* LaIn6 (space group P4/nbm), (101)-oriented surface, 7.8 Å thick layer: r²SCAN specific surface energy 0.65 J/m²
* CoNiB (space group Fdd2), (010)-oriented surface, 6.9 Å thick layer: PET-OMat-S (machine-learned potential) specific surface energy 2.30 J/m²